First-principles data

Task: estimate the rev-vdW-DF2 result for the Pd_Ir defect 4.4 Å beneath the Al/Ir-terminated (110) surface of IrAl.
Answer: height of Pd above the clean surface's top atoms -4.41 Å, displacement of Pd from the lattice site 0.01 Å, distance from Pd to the nearest Al 2.62 Å, distance from Pd to the nearest Ir 2.97 Å, Bader charge of Pd -1.27 e and largest displacement of a host atom 0.04 Å

Q: What does rev-vdW-DF2 give for palladium incorporated substitutionally at one lattice site 1.7 Å into ferromagnetic nickel from its (100) surface?
A: The height of Pd above the clean surface's top atoms is -1.64 Å, the displacement of Pd from the lattice site is 0.05 Å, the distance from Pd to the nearest Ni is 2.50 Å, the Bader charge of Pd is -0.30 e, the change in the slab's magnetic moment is -0.2 μB and the largest displacement of a host atom is 0.11 Å.

Task: estimate the rev-vdW-DF2 result for palladium incorporated substitutionally at one site in the highest atomic plane of the stepped molybdenum (321) surface.
Answer: height of Pd above the clean surface's top atoms 0.08 Å, displacement of Pd from the lattice site 0.10 Å, distance from Pd to the nearest Mo 2.64 Å, Bader charge of Pd -0.73 e and largest displacement of a host atom 0.10 Å